Computed values

Compound	Symmetry	Theory	Result
Pb2HfTiO6	Pmm2	PET-MAD-S 1.6 (machine-learned potential)	volume 14 Å³/atom
Al7 B1 N8	P3m1	PBE	mean electron effective mass 0.38 m_e